First-principles data

LAK on r²SCAN geometries gives a Ga atom (bonded to 4 O; 2.98 Å from the defect) at an O vacancy with one H 4.3 Å away (charge -1; as H on metal; the missing O was bonded to 1 In and 2 Ga; the metals nearest to the vacant site are Ga at 1.6 Å, Ga at 1.7 Å, In at 1.8 Å, Ga at 2.7 Å and Ga at 4.2 Å) in non-crystalline In-Ga oxide of metal composition In:Ga = 1:1 (remark: such values missed their lab check; a learned potential made the glass; metals trap two of the electrons, and in HSE06 such forms are almost never as stable as charge +1) a quadrupole coupling C_Q of ⁷¹Ga of -12.0 MHz.

r2SCAN meta-GGA gives an H atom (neighbours Zn at 1.76 Å (which has 4 O), Zn at 1.78 Å (4 O), In at 2.34 Å (5 O); nearest O at 2.77 and 2.77 Å) at an O vacancy holding one H (charge +1; as H on metal; the missing O was bonded to 1 In and 3 Zn; nearest metals Zn at 1.8 Å, Zn at 2.0 Å, In at 2.4 Å, Zn at 2.5 Å and Zn at 3.0 Å) in non-crystalline In-Zn oxide of metal composition In:Zn = 1:3 (remark: such values missed their lab check, which had only other elements; a learned potential made the glass) a quadrupole coupling C_Q of ²H of -0.030 MHz and a field-gradient asymmetry η of 0.78.

r²SCAN-D4/SMD//B3LYP-D4 gives the cleavage of the Si–N bond of the silicon nitride cluster model Si(NH2)2(OH)-NHSiH3 by H3PO4 in aqueous solution (1 further explicit water, etchant at 1 mol/L, associative path) (remark: this method missed its lab check; the vibrations don't confirm a saddle) a Gibbs energy of the first transition state relative to the separated reactants (Si-O forms and H transfer, 25 °C) of -4.8 kJ/mol.

r²SCAN+rVV10 predicts that one HF molecule in SiOₓ glass (x = 1.75, simulated as Si40O70) (at one cell's lowest site, centred 2.61 Å from the nearest atom of the undisturbed glass, closest contact H to O 1.67 Å) (remark: not checked against measurements; the glass is a bond-switching model) has a solution energy (from the free gas, negative if bound) of -0.68 eV and a zero-point correction to the solution energy of 0.08 eV.

HSE06 ΔSCF on r²SCAN+rVV10 geometries gives a surface Si atom (bonded to Si and 2 Ge, and to S of the adsorbate; 0.7 Å below the adsorbate-free surface's top heavy atom) beside intact adsorbed H2S on bare Si0.5Ge0.5(100) slab with surface dimers buckled in a p(2 × 2) pattern (coverage 0.82 per nm²) (remark: its lab check passed, but had no case like this; one random arrangement of the alloy; at best metastable, as a reacted form is lower) a core-level Si 2p3/2 binding energy (from the vacuum level of the adsorbate-free surface, calibrated to one measured line) of 104.83 eV and a core-level Si 2p3/2 binding-energy shift (relative to the substrate's own line) of 0.61 eV.

one-shot HSE06 on r²SCAN+rVV10 orbitals and geometries gives a free-standing (001) film of 10 cation layers cut from rutile (P42/mnm) TiO2 (2×2 cell, with 2 × (O replaced by 2 Cl) on each face per 84 Å² cell) (remark: not checked against measurements; one-shot gaps come out too wide in this compound; the k-mesh can miss a band edge) an electron affinity (from the bulk band edge, mean of both faces) of 4.99 eV.

optB88-vdW//rev-vdW-DF2 gives an HEtCp molecule adsorbed on the (100) surface of iridium (EtCpH: 1-ethylcyclopentadiene) (remark: the same calculation in rev-vdW-DF2 missed its lab check on binding energies) a harmonic free energy of adsorption at 10 Pa (200 °C) of -1.56 eV, a harmonic free energy of adsorption at 10 Pa (300 °C) of -1.25 eV and a harmonic free energy of adsorption at 10 Pa (400 °C) of -0.95 eV.

HSE06 hybrid DFT predicts that a Hf–O defect pair (Hf(Al)–O(i)) in sapphire (Al2O3) (charge +2, spin 1/2, about C1 symmetry, nucleus: O with 3 Al at 1.86 to 2.01 Å and 1 Hf at 1.99 Å, 2.37 Å from the atom with the most spin) has a principal ¹⁷O hyperfine value (smallest in size) of 1.96 MHz, a principal ¹⁷O hyperfine value (middle in size) of 2.03 MHz, a principal ¹⁷O hyperfine value (largest in size) of -13.9 MHz and a core-polarization part of the isotropic ¹⁷O hyperfine coupling of 4.12 MHz.